First-principles data

crystal, symmetry, case, method, remark, A_iso(¹⁷⁷Hf) [MHz], dipolar ¹⁷⁷Hf hyperfine coupling constant T (A∥ = a_iso + 2T) [MHz]
monoclinic hafnium oxide, "P2_1/c, no. 14", "hafnium-site strontium neighboring hafnium-site tungsten, charge -2, spin 1, about C1 symmetry, nucleus: Hf with 7 O at 2.04 to 2.24 Å, 3.53 Å from the atom with the most spin", PBEsol on HSE06 geometries, hardly checked against measurements for such a metal; the isotropic part lacks core polarization, 4.27, 0.19